Simulation summary

Ca4Co [Pm-3m]
functional: MACE-MPA-0 (machine-learned potential)
volume: 34.4 Å³/atom

BaGeP2S8 [C2/m]
functional: DFT (PBEsol)
volume: 22.8 Å³/atom

Ni2Zn2Ge [P-3m1]
functional: PET-OMat-S (machine-learned potential)
formation energy: -0.23 eV/atom

MnBeZn2O4 [I-42m]
functional: DFT (r2SCAN)
lowest optical phonon at the zone centre (negative if imaginary): 144.7 cm⁻¹

β-BaHfP2O8
functional: hybrid DFT (HSE06)
theoretical band gap: 6.21 eV

MoGeO2 [R-3m]
functional: SevenNet-0 (machine-learned potential)
remark: doubtful: it relaxed to a cell whose proportions differ from the given one's by over 8%
lowest optical phonon at the zone centre (negative if imaginary): 64.39 cm⁻¹

TaNb2Mo2Rh [I4mm], at 16 GPa
functional: hybrid DFT (HSE06)
theoretical band gap: 0.00 eV

BaIn5 [P6/mmm]
functional: LDA (VWN)
density of states within about 0.2 eV of the Fermi level: 0.509 states/eV per atom

Sr2Ca4TeSe2S3 [C2]
functional: r2SCAN+D3(BJ)
remark: doubtful
mean electron effective mass: 0.41 m_e

YNi2GeAs [I4mm]
functional: DFT (PBEsol)
lowest optical phonon at the zone centre (negative if imaginary): 78.95 cm⁻¹

CdHg2Te3 [P3m1]
functional: DFT (r2SCAN)
volume: 35.4 Å³/atom

L12 Mn3Ge [Pm-3m], -1% biaxial strain in the (001) plane
functional: HSEsol
net magnetic moment: 3.14 μB/atom
measured: unstrained Mn3Ge (D0_22, I4/mmm): saturation moment per atom 0.23 μB (298 K, composition Mn3.4Ge)